First-principles data

Formula; Case; Theory; Remark; Result
amorphous In-Ga-Zn oxide (In:Ga:Zn = 1:4:1); "O atom (bonded to 1 In, 2 Ga and 1 Zn; 3.91 Å from the defect) at an O vacancy holding two H (charge 0; as two H on metals; the missing O was bonded to 1 In, 1 Ga and 1 Zn; nearest metals Ga at 1.7 Å, Zn at 2.1 Å, In at 2.3 Å, Ga at 3.3 Å and Ga at 3.7 Å)"; LAK on r²SCAN geometries; "such values missed their lab check; a learned potential made the glass"; ¹⁷O quadrupolar coupling constant C_Q 3.75 MHz
amorphous In-Zn oxide (In:Zn = 1:2); "O atom (of a hydroxyl; neighbours Zn at 1.96 Å (which has 4 O), Zn at 2.18 Å (5 O), In at 2.28 Å (6 O); H at 1.000 Å; 1.0 Å from the defect) at interstitial H (charge -1; as a hydroxyl; nearest metals Zn at 2.5 Å, Zn at 2.7 Å, In at 2.8 Å, Zn at 2.8 Å and In at 3.1 Å)"; HSE06 on r²SCAN geometries; "such values missed their lab check; a learned potential made the glass; it may ionize in a larger cell; metals trap two of the electrons, and in HSE06 such forms are almost never as stable as charge +1; includes a lasting rearrangement of the glass"; "¹⁷O quadrupolar coupling constant C_Q -4.11 MHz; η (EFG) 0.60"
amorphous oxide of Ga and Zn in the atomic ratio 1:2; "O atom (bonded to 1 Ga and 2 Zn; 3.45 Å from the defect) at an O vacancy holding one H (charge -1; as H on metal; the missing O was bonded to 1 Ga and 2 Zn; nearest metals Zn at 1.5 Å, Ga at 1.6 Å, Zn at 1.9 Å, Ga at 3.2 Å and Zn at 3.2 Å)"; r²SCAN; "such values missed their lab check; a learned potential made the glass; metals trap two of the electrons, and in HSE06 such forms are almost never as stable as charge +1; the sign means little, as η is near 1"; "¹⁷O quadrupolar coupling constant C_Q 4.67 MHz; η (EFG) 0.92"
amorphous oxide of In and Ga in the atomic ratio 2:1; "O atom (bonded to 1 In and 2 Ga; 2.32 Å from the defect) at interstitial H (charge -1; as a hydroxyl; nearest metals In at 2.4 Å, Ga at 2.4 Å, In at 2.6 Å, In at 2.6 Å and In at 3.1 Å)"; LAK on r²SCAN geometries; "such values missed their lab check; a learned potential made the glass; metals trap two of the electrons, and in HSE06 such forms are almost never as stable as charge +1; includes a lasting rearrangement of the glass"; ¹⁷O quadrupolar coupling constant C_Q 5.65 MHz